monoclinic HfO2 (P21/c), interstitial Li, net spin 0 μB at charge +1 and 1 μB at charge 0 by HISS (remark: one charge is never the lowest (negative U); the host also self-traps holes; such values missed their lab check) → vertical emission energy for recombination of a valence band hole with the defect in charge state 0 5.08 eV